{"formula": "rhombohedral cesium thorium molybdenum oxide (Cs2ThMo3O12)", "sg": "No. 146", "xc": "DFT (r2SCAN)", "ΔE_f [eV/atom]": -2.5}
{"formula": "NBr3Cl2", "sg": "R3m", "xc": "r2SCAN+D3", "ΔE_f [eV/atom]": 0.3}
{"formula": "francisite (BiCu3O2(SeO3)2Cl)", "xc": "r2SCAN+rVV10", "ΔE_f [eV/atom]": -1.0}
{"formula": "KPtO(BO3)", "sg": "P21/m", "xc": "DFT (r2SCAN)", "ΔE_f [eV/atom]": -1.6}